[DFT (PBEsol)] Ga7InP2As6 [Cmm2, orthorhombic], neutral antisite As on the Ga sublattice (As_Ga) (site 1 of 5), 32 atoms per supercell: calculated occupied-unoccupied gap = 0.000 eV
[DFT (LDA)] SnPb3Se2Te2(010) surface [Cm, monoclinic], 4.4 Å thin film (remark: doubtful: it includes the strain energy of another functional's geometry): E_surf = 0.3 J/m²
[r²SCAN+D3(BJ)] Zn2Sr(10-10) surface [P63/mmc, hexagonal], 10.0 Å thin film: E_surf = 0.7 J/m²
[DFT (r2SCAN)] cobalt monosilicide(100) surface [Pnma, orthorhombic], 7.9 Å thin film: avg. NN distance r_NN = 2.299 Å, slab thickness between the outermost nuclei = 7.263 Å, minimum atomic pair distance r_min = 2.270 Å
[DFT (r2SCAN)] TaYN2O(010) surface [Pmc21, orthorhombic], 12.2 Å thin film: ionization potential = 5.2 eV
[N12] BaAl2Te4 [P4/nbm]: calculated lowest direct band-gap energy E_dir = 1.751 eV
[MACE-MPA-0 (machine-learned potential)] Zn4Au8FeMn3 [Pm-3m, cubic]: bulk modulus B = 122 GPa
[DFT (LDA)] SnBa2Te3(11-20) surface [P-3m1, trigonal], 4.8 Å thin film: electron affinity (EA) = 2.4 eV